First-principles data

| compound | symmetry | system | theory | remark | lowest resonant phonon-scattering frequency, sharp or broad, from the scattering phase shifts [THz] |
|---|---|---|---|---|---|
| wurtzite gallium mononitride | - | Bi on the Ga site (BiGa), net charge +2 e | PBEsol (partly with r²SCAN force constants) + T-matrix | not checked against measurements; the defect's scattering is probably a little low; a charged defect's resonance can depend on the cell's size; from a small supercell, whose images affect the defect strongly | 2.9 |
| 4H-carborundum | P6<sub>3</sub>mc | Pt on the C site (PtC), 4H structure, k site of the C sublattice, defect charge +2 | PBEsol (partly with r²SCAN force constants) + T-matrix | not checked against measurements; the defect's scattering is probably a little low; a charged defect's resonance can depend on the cell's size; from a small supercell, whose images affect the defect strongly | 1.8 |
| alpha-gallium sesquioxide | R-3c | Ta on the Ga site (TaGa), net charge +2 e | HSE06 (partly with r²SCAN force constants) + T-matrix | not checked against measurements; the defect's scattering is probably a little low; a charged defect's resonance can depend on the cell's size | 2.9 |
| zinc-blende boron monophosphide | F-43m | C interstitial defect (C<sub>i</sub>), zero net charge | PBEsol (partly with r²SCAN force constants) + T-matrix | not checked against measurements; from a small supercell, whose images affect the defect strongly; the force constants are rough | 3.7 |